Compound, Symmetry, System, Functional, Surface energy [J m-2]
rutile HfO2, P42/mnm, "(001) surface, 6.4 Å film", revPBE, 1.38